Simulation summary

At the HSE06 ΔSCF on r²SCAN+rVV10 geometries level, a Sn atom (in a molecule with no bond to the surface; bonded to 4 N) of intact adsorbed Sn(NMe2)4 on a-SiO2 with CH3 bonded to surface Si at 4.1 groups/nm² (0.69 nm⁻² coverage) (remark: not checked against measurements; one small patch, and a learned potential made the glass) shows a core-level Sn 3d5/2 binding-energy shift (relative to Sn bonded to 4 N in gaseous Sn(NMe2)4) of -0.59 eV.
At the RPBE ΔSCF on r²SCAN+rVV10 geometries level, a Sn atom (bonded to 4 O) of gaseous tetrakis(tert-butoxo)tin (Sn(OtBu)4) (isolated molecule) shows a core-level Sn 3d5/2 binding-energy shift (relative to Sn bonded to 4 C in gaseous SnMe4) of 0.82 eV.
At the HSE06 ΔSCF on r²SCAN+rVV10 geometries level, a Sn atom (bonded to 4 N) of intact adsorbed Sn(NMe2)4 on adsorbate-free Si(100) with buckled Si-Si dimers in a p(2×2) arrangement (0.85 nm⁻² coverage) (remark: not checked against measurements; at best metastable, as a reacted form is lower; less sure, as electrons probably drifted into a level that the hole pulls down) shows a core-level Sn 3d5/2 binding-energy shift (relative to Sn bonded to 4 N in gaseous Sn(NMe2)4) of 0.11 eV.
According to PBEsol ΔSCF on r²SCAN+rVV10 geometries, a Sn atom (in C6H18N3Sn; bonded to 3 N, and to Ge of the surface) of reacted Sn(NMe2)4 (split into C6H18N3Sn (on Ge) and C2H6N (on Si)) on (2×1)-reconstructed Si0.5Ge0.5(100) with each dimer atom capped by a single H (0.82 nm⁻² coverage) (remark: not checked against measurements; one random arrangement of the alloy; other products may be lower) has a core-level Sn 3d5/2 binding-energy shift (relative to Sn bonded to 4 N in gaseous Sn(NMe2)4) of -1.15 eV.